Computed values

rev-vdW-DF2 predicts that RhCl(CO)2 adsorbed on Si-terminated MnP-type RhSi(011) (axes b < a < c) precovered with 7.6 CH3 per nm² (1.58 nm² cell) (remark: the surface itself rearranges; the layer rearranges into a higher form than its reference, and a lower one may exist; the search may have missed a lower arrangement of the layer) has a d_min(Rh–Si), adsorbate Rh to surface Si of 2.36 Å, a minimum Rh-Rh bond length between adsorbate and surface of 2.74 Å, a d_min(C–Rh), adsorbate C to surface Rh of 2.04 Å, a longest Rh–C bond in the adsorbed species of 2.05 Å, a longest C–O bond in the adsorbed species of 1.18 Å and a Rh-Cl bond length of the adsorbed species of 2.39 Å.